DFT results

| formula | symmetry | case | theory | result |
|---|---|---|---|---|
| pyrite-type GeN2 | - | uniaxial [111] strain of -3% | r2SCAN | optical absorption threshold at 10 per micron 4.191 eV; reflectance (589 nm) 19.83 %; 589 nm refractive index 2.605; optical constant k at λ = 589 nm 0.000; 193 nm refractive index 3.366; optical constant k at λ = 193 nm 1.261 |
| GeO4Pb2 | I4/mmm, No. 139 | - | mBJ | optical absorption threshold at 10 per micron 3.728 eV; reflectance (589 nm) 16.61 %; 589 nm refractive index 2.376; optical constant k at λ = 589 nm 0.000; 193 nm refractive index 2.622; optical constant k at λ = 193 nm 1.327 |
| wolframite InTaO4 | P2/c | -2% biaxial strain in the (010) plane | DD-RSH-CAM | optical absorption threshold at 10 per micron 6.872 eV; reflectance (589 nm) 10.80 %; 589 nm refractive index 1.979; optical constant k at λ = 589 nm 0.000; 193 nm refractive index 2.494; optical constant k at λ = 193 nm 0.000 |
| Al2B6N5P3 | P3m1, No. 156 | uniaxial [1-100] strain of -2% | r2SCAN0 | optical absorption threshold at 10 per micron 5.038 eV; reflectance (589 nm) 17.87 %; 589 nm refractive index 2.465; optical constant k at λ = 589 nm 0.000; 193 nm refractive index 3.092; optical constant k at λ = 193 nm 0.521 |
| As4S3Se2 | C2/c, No. 15 | uniaxial [100] strain of -1.2% | r2SCAN+rVV10 | optical absorption threshold at 10 per micron 1.743 eV; reflectance (589 nm) 35.85 %; 589 nm refractive index 3.731; 193 nm refractive index 1.966; optical constant k at λ = 193 nm 1.802 |
| As4N3O6Rb | P6/mmm, No. 191 | in the KAs4N3O6 lattice | rev-vdW-DF2 | optical absorption threshold at 10 per micron 3.749 eV; reflectance (589 nm) 13.36 %; 589 nm refractive index 2.152; optical constant k at λ = 589 nm 0.000; 193 nm refractive index 1.917; optical constant k at λ = 193 nm 1.523 |
| AlCsO8Se2 | P-3m1, No. 164 | at 8 GPa | PBEsol | optical absorption threshold at 10 per micron 4.604 eV; reflectance (589 nm) 9.024 %; 589 nm refractive index 1.859; optical constant k at λ = 589 nm 0.000; 193 nm refractive index 1.827; optical constant k at λ = 193 nm 0.354 |
| Hg3S3TeZn | Pm, No. 6 | - | HSE06 | optical absorption threshold at 10 per micron 2.642 eV; reflectance (589 nm) 22.34 %; 589 nm refractive index 2.755; optical constant k at λ = 589 nm 0.298; 193 nm refractive index 2.294; optical constant k at λ = 193 nm 1.122 |
| calcite-type AlBO3 | R-3c, No. 167 | - | PBEsol | optical absorption threshold at 10 per micron 7.088 eV; reflectance (589 nm) 8.597 %; 589 nm refractive index 1.830; optical constant k at λ = 589 nm 0.000 |
| AgBi2CuO2S2 | P-4m2, No. 115 | - | HSE06+D3(BJ) | optical absorption threshold at 10 per micron 2.660 eV; reflectance (589 nm) 28.95 %; 589 nm refractive index 3.325; optical constant k at λ = 589 nm 0.122; 193 nm refractive index 2.496; optical constant k at λ = 193 nm 1.952 |
| As4Ir4S3Te | R3, No. 146 | - | revPBE0 | optical absorption threshold at 10 per micron 3.440 eV; reflectance (589 nm) 32.51 %; 589 nm refractive index 3.653; optical constant k at λ = 589 nm 0.000; 193 nm refractive index 2.905; optical constant k at λ = 193 nm 2.805 |
| Ge2Li2Te3 | C2/m, No. 12 | - | PBEsol | optical absorption threshold at 10 per micron 1.103 eV; reflectance (589 nm) 51.32 %; 589 nm refractive index 3.348; optical constant k at λ = 589 nm 2.933; 193 nm refractive index 1.363; optical constant k at λ = 193 nm 1.871 |